DFT results

Within GGA-PBEsol, BeCd2ZnSe4 [R3m] (remark: doubtful) is found to have a static ε_r of 10.7.

Al2 Si1 Te1 [I-42d] (sheared by +0.75% between the [001] and [100] axes) was studied in TM, where its strain energy per atom equals 0.171 meV/atom and its shear stress equals 0.283 GPa.

Se3 Sn2 [P-3m1] was studied in MACE-MPA-0 (machine-learned potential) (remark: doubtful: it includes the strain energy of another functional's geometry), where its ΔE_f equals -0.36 eV per atom.

Within rSCAN, Ga2AlNP2 [I-4m2] is found to have a CBM effective mass of 0.20 m0.

Ir1 Rh1 [P4/mmm] was studied in r2SCAN+rVV10, where its cell volume per atom equals 13.8 Å3/atom.

Within PBEsol+U, Mn1 O6 Sr2 Zr1 [Fm-3m] (remark: not the ground state) is found to have a cell volume per atom of 12.3 Å3/atom.

Au1 La1 Sc1 Si2 [I-4m2] was studied in HSE06, where its calculated bandgap equals 0.00 eV.

Al1 Au1 S2 [P2/c] was studied in PET-OMat-S+D3(BJ) (machine-learned potential), where its G_Hill equals 36.35 GPa, its Young's modulus E in the Hill approximation equals 95.31 GPa, its ν (Hill average) equals 0.311, its longitudinal sound velocity v_l (polycrystalline) equals 4.519 km s⁻¹, its v_t (polycrystal) equals 2.366 km s⁻¹ and its Debye temperature from elastic constants equals 298.4 K.